Calculated properties

Compound & Case & Functional & Remark & Result \\
\hline
gas-phase reaction cyclo[CH(SiI3)CHCHCHCH] → cyclo[CH(SiI2)CHCHCHCH] + I & - & r²SCAN+rVV10//PBE0-D3(BJ) & not checked against measurements & reaction enthalpy at 298 K 276.2 kJ/mol \\
gas-phase reaction TeH(NiPr2) → TeH2 + iPrN=CMe2 & - & ωB97M-V//PBE0-D3(BJ) in PySCF & not checked against measurements & reaction enthalpy at 298 K 10.6 kJ/mol \\
gas-phase reaction ZnCl(NHiPr) → ZnHCl + HN=CMe2 & - & PBE0-D3(BJ) & not checked against measurements & reaction enthalpy at 298 K 88.7 kJ/mol; reaction entropy at 298 K and 1 bar 152 J/(mol K) \\
formation of Co(SiH3)2(CO)2(NO) from Co(CO)2(NO) and Si2H6 by gas-phase oxidative addition & - & r²SCAN-D4//ωB97X-D3(BJ) & the same calculation in ωB97M-V missed its lab check on transition metals' reaction enthalpies; spin-contaminated; the path may end in a higher isomer of the product & reaction enthalpy at 298 K -128.2 kJ/mol \\
gas-phase ligand exchange between Ir(CH2CHCH2)(CO)3 and BH3 to form IrH(CO)3 and BH2CH2CHCH2 & - & PW6B95-D3(BJ)//ωB97X-D3(BJ) & not checked against measurements & reaction enthalpy at 298 K -16.5 kJ/mol \\
the gas-phase insertion SiH3CH3 + SiH2 → CH3SiH2SiH3 & - & r²SCAN-D4//ωB97X-D3(BJ) & - & reaction enthalpy at 298 K -249.2 kJ/mol \\
gas-phase reaction Al(CH3CH(CH2)CH3)2F → Al(CH3CH(CH2)CH3)(CH3)F + CH3CHCH2 & - & PBE0-D3(BJ) & not checked against measurements & reaction enthalpy at 298 K 87.9 kJ/mol; reaction entropy at 298 K and 1 bar 188 J/(mol K) \\
the gas-phase reaction CH3CH2CH2CH3 → CH3CHCHCH3 + H2 & - & optB88-vdW//PBE0-D3(BJ) & not checked against measurements & reaction enthalpy at 298 K 101.3 kJ/mol \\
the gas-phase reaction Si(nBu)(OMe)3 → SiH(OMe)3 + C4H8 & C4H8: 1-butene & CCSD(T)//PBE0-D3(BJ) & not checked against measurements & reaction enthalpy at 298 K 124.6 kJ/mol \\
the gas-phase reaction AlH(CH3)F → AlH(CH3) + F & - & ωB97M-V//PBE0-D3(BJ) & not checked against measurements & reaction enthalpy at 298 K 670.9 kJ/mol \\
gas-phase reaction SiH3N(CH3)2 → SiHN(CH3)2 + H2 & - & PBE0-D3(BJ) & not checked against measurements & reaction enthalpy at 298 K 156.1 kJ/mol; reaction entropy at 298 K and 1 bar 110 J/(mol K) \\
gas-phase ligand exchange between ZrF4 and SiH2Cl2 to form ZrClF3 and SiH2ClF & - & CCSD(T)//ωB97X-D3(BJ) & not checked against measurements & reaction enthalpy at 298 K -26.0 kJ/mol \\
gas-phase reaction InMe2(NMe2) → InHMe2 + MeN=CH2 & - & CCSD(T)//PBE0-D3(BJ) & not checked against measurements & reaction enthalpy at 298 K 113.8 kJ/mol \\
the gas-phase reaction BH2Br → BH + HBr & - & ωB97M(2)//PBE0-D3(BJ) & not checked against measurements & reaction enthalpy at 298 K 435.2 kJ/mol \\
the gas-phase reaction MoHF3 → MoF2 + HF & - & PBE0-D3(BJ) & not checked against measurements & reaction enthalpy at 298 K 201.6 kJ/mol; reaction entropy at 298 K and 1 bar 144 J/(mol K) \\
the gas-phase reaction MoO2 → MoO + O & - & rev-vdW-DF2//PBE0-D3(BJ) & not checked against measurements & reaction enthalpy at 298 K 703.3 kJ/mol \\